[r2SCAN] fcc Rh(111)/TaN(111)/fcc Rh(111) junction with 11 atomic layers of Ta-terminated rock-salt TaN, stack listed bottom to top, 4:3:4 surface unit cells, maximum strain 0.1%, twist between close-packed rows of successive crystals 30° then 30°, leads twinned (remark: this method missed its lab check; an idealized interface; it has moments that may be an artifact; a lower structure may exist): work of adhesion between the TaN and the upper Rh = 5.95 J m⁻²
[r2SCAN] hcp-Os(0001)/hcp-Ru(0001) interface, stack given from the bottom up, maximum strain 0.6%, parallel close-packed rows (remark: this method missed its lab check; an idealized interface): Wad (Ru on Os) = 6.18 J m⁻²
[RPBE] the Ta-terminated rock-salt TaN(111) / Si-terminated fluorite CoSi2(111) junction, listed from the bottom up, matched at 13:9 surface cells, strained by up to 0.3%, each crystal's close-packed rows turned from the last one's by 14° (remark: the same calculation in r2SCAN missed its lab check; an idealized interface): adhesion work Wa of CoSi2 on underlying TaN = 3.41 J m⁻²
[RPBE] coincidence interface of Rh(111) with N-terminated wurtzite AlN(000-1), coincidence-site match of 4:3 surface cells, θ = 30°, AlN strain -0.1%, -0.1% (remark: the same calculation in r2SCAN missed its lab check; an idealized interface): Wad = 2.46 J m⁻²
[RPBE] Si-terminated fluorite CoSi2(111) / C11b MoSi2(110) junction, bottom layer first, 4 lower to 3 upper surface cells, strain at most 2.2%, close-packed rows parallel (remark: the same calculation in r2SCAN missed its lab check; an idealized interface; a lower structure may exist): adhesion work Wa of MoSi2 on underlying CoSi2 = 1.99 J m⁻²
[RPBE] the fcc Cu(111) / 4 atomic planes of fcc Ir(111) / fcc Cu(111) junction, listed from the bottom up, matched at 13:12:13 surface cells, strained by up to 2.1%, each crystal's close-packed rows turned from the last one's by 16° then 16°, the two leads aligned (remark: the same calculation in r2SCAN missed its lab check; an idealized interface): adhesion energy per unit area between the Ir and the upper Cu = 2.57 J m⁻²
[r2SCAN] W-terminated WC-type WC(0001) / fcc Ir(111) junction, sequence from the lowest layer up, 12:13 near-coincidence of surface cells, strains within 1.5%, 16° rotation between one crystal's close-packed rows and the next's (remark: this method missed its lab check; an idealized interface): adhesion energy of iridium on WC = 5.84 J m⁻²
[RPBE] the hcp Ru(0001) / 4 atomic planes of fcc Ir(111) / hcp Ru(0001) junction, listed from the bottom up, strained by up to 0.4%, close-packed rows parallel (remark: the same calculation in r2SCAN missed its lab check; an idealized interface): adhesion energy per unit area between the Ir and the upper Ru = 4.61 J m⁻²
[RPBE] N-terminated rock-salt TiN(111) / hcp Ru(0001) junction, sequence from the lowest layer up, 7:9 near-coincidence of surface cells, strains within 1.2%, 19° rotation between one crystal's close-packed rows and the next's (remark: the same calculation in r2SCAN missed its lab check; an idealized interface): adhesion energy of ruthenium on TiN = 1.82 J m⁻²
[PBEsol] fcc-Ir(111)/C2/m-CuAl(010) interface, sequence from the lowest layer up, 21:2 near-coincidence of surface cells, strains within 1.6%, 3° rotation between one crystal's close-packed rows and the next's (remark: the same calculation in r2SCAN missed its lab check; an idealized interface): Wad (CuAl on Ir) = 4.35 J m⁻²
[r2SCAN] fcc Al(111) / C54 TiSi2(001) junction, listed from the bottom up, matched at 3:1 surface cells, strained by up to 1.5%, close-packed rows parallel, with a the shortest axis and c the longest (remark: this method missed its lab check; an idealized interface; it has moments that may be an artifact): Wad (TiSi2 on Al) = 2.38 J m⁻²
[PBEsol] coincidence interface of tetragonal WSi2(110) with N-terminated TiN(111), coincidence-site match of 4:9 surface cells, θ = 0.2°, TiN strain 1.2%, 0.4% (remark: the same calculation in r2SCAN missed its lab check; an idealized interface; a lower structure may exist): Wad = 3.02 J m⁻², W_sep for adhesive failure, both faces keeping their interfacial atoms = 3.79 J m⁻²
[r2SCAN] hcp Ru(0001) / Mo-terminated A15 Mo3Al(001) junction, sequence from the lowest layer up, 15:4 near-coincidence of surface cells, strains within 1.7%, 14° rotation between one crystal's close-packed rows and the next's (remark: this method missed its lab check; an idealized interface; it has moments that may be an artifact; a lower structure may exist): Wad (Mo3Al on Ru) = 4.82 J m⁻²
[RPBE] B1/fcc heterointerface with ZrN(001) ∥ Cu(111), bottom layer first, 8 lower to 15 upper surface cells, strain at most 1.3%, close-packed rows parallel (remark: the same calculation in r2SCAN missed its lab check; an idealized interface): adhesion energy of copper on ZrN = 0.95 J m⁻²
[PBEsol] junction of (0001)-oriented hcp ruthenium with (110)-oriented bcc molybdenum, minimum-energy structure of 3 small models, bottom layer first, surface-cell ratio 15:14, strain ≤ 1.4%, close-packed rows misoriented by 11°, random exchange of about 50 at.% between the two interface planes (remark: the same calculation in r2SCAN missed its lab check; the mixing is imposed, and needn't be stable): work of adhesion Wad of the Ru (lower)/Mo (upper) interface, including the energy of unmixing = 5.15 J m⁻²
[r2SCAN+rVV10] the coherent interface of C54 TiSi2(001) with Al-terminated α-Al2O3(0001), matched at 1:1 surface cells, rotated by 0.1°, Al2O3 strained by 0.4% and -0.2%, with a the shortest axis and c the longest (remark: the same calculation in r2SCAN missed its lab check; an idealized interface; a lower structure may exist; the interface was relaxed in a higher electronic state): Wad = 1.54 J m⁻², W_sep for adhesive failure, both faces keeping their interfacial atoms = 1.94 J m⁻²